YPt2Zn4 in P42/mnm, (310) surface by r2SCAN meta-GGA => surface energy 1.29 J/m2
SrRuO4 in I4_1/a, #88, u: 9.2, double counting: following, bands: r2scan, kelvin: 600 by r2SCAN+DMFT at 600 K with U = 9.2 eV, paramagnetic => paramagnet's largest lasting local moment along one axis by DMFT 1.30 μB, largest instantaneous local moment along one axis by DMFT 1.97 μB
KSbO3 in R-3 by diffusion Monte Carlo on cohesion (with LDA's fixed nodes) => cohesive energy by diffusion Monte Carlo 4.24 eV per atom
SrCuO2 in Cmcm by r2SCAN+U => largest atomic moment 0.58 μB, magnetisation 0.00 T, lead of parallel spins over the best other order -158 meV per magnetic atom
CaGeN(111) in P4/nmm, #129 by r2SCAN meta-GGA => surface energy 0.71 J/m2
Mn2ZnGa in P4/mmm, #123 by r2SCAN+DMFT at 600 K with a fixed double counting => magnetic ions' share of the states at the poorer edge of the gap by DMFT, taken as 0 if there is no gap or a wide band sets it 0.00 %, mean lasting moment of the Mn atoms by DMFT 2.99 μB
BaZn2F6 in P-31m, #162 by AFQMC on cohesion (with the RPA's size correction) => cohesive energy by AFQMC 4.209 eV per atom, share of the cohesive energy that comes from correlation 25 %
MnFeGa in Pnma, #62 by r2SCAN meta-GGA => shear modulus 70 GPa, Young's modulus 178 GPa
CaAl2O4 in P2_1/m, #11 by HSE06 hybrid DFT => calculated band gap 6.43 eV
TlCuSe2 in I-42d, #122 by r2SCAN with spin-orbit coupling => separation of the Weyl points nearest the Fermi level by r2SCAN 0.00 Å⁻¹
Mn3Ga2Al2 in Cmmm by r2SCAN meta-GGA => calculated band gap 0.00 eV
Cu2ZnSiTe2Se2 in C2, #5 by HSE06 hybrid DFT => bulk modulus in HSE06 58 GPa, shear modulus in HSE06 28 GPa, Young's modulus in HSE06 72.3 GPa